GGA-PBEsol gives a substitutional Sn impurity at the Hf site (Sn_Hf) in t-HfO2 ((001)-oriented, in-plane biaxial strain of +0.75%, 1 of 8 sites doped) (remark: doubtful: it includes the strain energy of another functional's geometry) a ΔE_sub of 5.62 eV.